PET-OMat-S (machine-learned potential) predicts that a gold atom occupying a copper lattice site in Cu2 Y1 Zn3 [#191] (site fraction 1/12) has a substitution energy of -0.53 eV.